Computed values

Cd2 S1 Se1 (P4̄m2) by PBE => CdS–CdSe mixing energy (F4̄3m endmembers as reference) 6.035 meV per atom